Calculated properties

r²SCAN+rVV10 predicts that the Y$_3$GaO(101) surface [Pnma] has a γ$_{surf}$ of 1.3 J/m². r²SCAN+rVV10 predicts that the HfGeSe$_3$(001) surface [Pnma] has a γ$_{surf}$ of 0.2 J/m². DFT (r2SCAN) predicts that the (100) surface of Ba2PbO3 [P21/c] has a γ$_{surf}$ of 0.3 J/m². r²SCAN+D4 predicts that the MoTe$_2$(001) surface [Pmn2$_1$] has a γ$_{surf}$ of 0.1 J/m². DFT (r2SCAN) predicts that the Ca$_2$In$_2$O$_5$(001) surface [Pnma] has a γ$_{surf}$ of 1.1 J/m². DFT (r2SCAN) predicts that the (0001) surface of HfZr [P-6m2] has a γ$_{surf}$ of 1.9 J/m². DFT (r2SCAN) gives the (11-22) surface of NiAs-type AlAs [P63/mmc] a γ$_{surf}$ of 0.6 J/m². DFT (r2SCAN) gives the Ta$_3$Mo(114) surface [Immm] a γ$_{surf}$ of 3.0 J/m². DFT (r2SCAN) predicts that the Ca$_2$Pd$_2$Sb(131) surface [Fdd2] has a γ$_{surf}$ of 0.8 J/m². DFT (r2SCAN) gives the SmMn$_2$Si$_2$(105) surface [I4/mmm] a γ$_{surf}$ of 1.5 J/m². DFT (r2SCAN) predicts that the In$_2$Te$_2$S(100) surface [Imm2] has a γ$_{surf}$ of 0.3 J/m². r²SCAN+rVV10 predicts that the Sr$_3$Sn$_2$Se$_7$(100) surface [P2$_1$/c] has a γ$_{surf}$ of 0.4 J/m². DFT (r2SCAN) predicts that the Zr$_6$Ni$_{16}$Al$_7$(110) surface [Fm-3m] (spin-paired calculation) has a γ$_{surf}$ of 2.1 J/m². DFT (r2SCAN) gives the TaV$_3$C(105) surface [Pnma] a γ$_{surf}$ of 3.0 J/m². DFT (r2SCAN) gives the LuCu$_2$Ga(10-12) surface [P6$_3$/mmc] a γ$_{surf}$ of 1.5 J/m². DFT (r2SCAN) gives the Ba$_3$SeO$_6$(31-1) surface [C2/m] a γ$_{surf}$ of 0.6 J/m².